According to DFT (LDA), the (001) surface of fcc Ir (Fm-3m) (13.4 Å film) has an electronic density of states near the Fermi level (within about 0.2 eV) of 1.073 states/eV per atom.
According to MACE-MPA-0 (machine-learned potential), In₂GaAsSb₂(010) (Imm2) (20.2 Å slab) has a surface energy σ of 0.38 J/m^2.
At the PET-OMat-S (machine-learned potential) level, As_Ge (site 2 of 2) in GeSi₄ (Cm) (on 1 of 6 sublattice sites) shows an energy of substitution of 0.29 eV.
At the DFT-PBE level, the (010) surface of YScInN3 (Imm2) (7.1 Å film) shows a valence band maximum below the vacuum level of 3.88 eV.
According to DFT-r2SCAN, NbP(110) (I4₁md) (4.7 Å slab) has an average distance from each atom to its closest neighbor of 2.488 Å, a film thickness t from the outermost nuclear positions of 3.806 Å and a minimum interatomic distance of 2.446 Å.
At the DFT-PBE level, Pb_Sb in nisbite (NiSb₂) (on 1 of 16 sublattice sites) shows an electronic density of states near the Fermi level (within about 0.4 eV) of 0.444 states/eV per atom.
At the DFT-PBEsol level, zinc blende SnC (F4̄3m) shows a calculated band gap of 0.80 eV.
At the DFT-PBE level, the (110) surface of zinc-blende SiGe (F-43m) (11.9 Å film, hydrogen-capped) shows an excess energy per unit surface area vs. the bulk and free H₂ molecules of 0.222 J/m^2.
According to DFT-r2SCAN, AuCu₄Al₅(010) (Cm) (6.2 Å slab) has an average distance from each atom to its closest neighbor of 2.492 Å, a film thickness t from the outermost nuclear positions of 4.347 Å and a minimum interatomic distance of 2.405 Å.
At the DFT-PBE level, Sn₂GeSeTe₂(112̄0) (P3m1) (8.7 Å slab) shows a surface energy σ of 0.19 J/m^2.
At the optB88-vdW level, the (010) surface of Pb4SnS3Te2 (I4mm) (12.5 Å film) shows a valence band maximum below the vacuum level of 4.03 eV.
At the PBE+D3(BJ) level, Zn₂SnGeO₆ (R3) shows a CBM effective mass of 0.20 m₀.
At the rev-vdW-DF2 level, SnCuO2 (Cm) shows an average volume per atom of 14.8 Å^3/atom.
At the DFT-PBE level, Ga_Si in Ge₃Si₃N₈ (P6̄) (on 1 of 6 sublattice sites) shows a calculated widest band gap in the vicinity of the Fermi level of 3.096 eV and a calculated gap between the highest occupied and lowest unoccupied levels of 0.000 eV.
At the revPBE level, the (10-10) surface of w-BN (P63mc) (6.6 Å film) shows a valence band maximum below the vacuum level of 5.56 eV.
At the DFT-PBE level, a neutral Te vacancy in a sheet of WSeTe (36-atom cell, from the pure elements) (remark: doubtful) shows a defect formation enthalpy ΔHf of 1.91 eV.
At the PBE+rVV10L level, Ca2HfRuO6 (I4/m) shows an electronic density of states near the Fermi level (within about 0.4 eV) of 0.291 states/eV per atom, a spin polarization P close to the Fermi level of -77.78 % and a highest spin moment of any atom of 1.404 μ_B.
According to HSE06@PBE, a sheet of α-MoO3 (Pnma) (1 layer) has an E_vac − E_CBM of 6.33 eV. In experiments on MoO3 (Pnma), the electron affinity is 6.4 eV.
According to PW91, Cd_Ga (site 3 of 3) in InGaP₂ (P3m1) (11.1% Cd substitution) has a calculated widest band gap in the vicinity of the Fermi level of 0.458 eV and a calculated gap between the highest occupied and lowest unoccupied levels of 0.000 eV. When undoped Ga0.5In0.5P (alloy, F-43m) is measured, the band gap is 1.9 eV (298 K, direct, random alloy (disordered Ga/In)).
According to DFT-PBE, a (001) film of MoSi₂ (thickness t ≈ 8 Å) has a work function of 4.43 eV.
According to DFT-r2SCAN, Mo_Ti in AlB2-type TiB₂ (P6/mmm) (on 1 of 8 sublattice sites) has an electronic density of states near the Fermi level (within about 0.4 eV) of 0.207 states/eV per atom.
According to revPBE, CaF2-type NiSi₂(110) (13.5 Å slab) has a calculated band gap of 0.00 eV.
According to LDA (VWN)+U, Rb₂ZnNiCl₆ (P3̄m1) has a highest spin moment of any atom of 1.621 μ_B.
According to DFT-PBEsol, NiCo₂S₄ (I4₁/amd) has an electronic density of states near the Fermi level (within about 0.4 eV) of 0.520 states/eV per atom.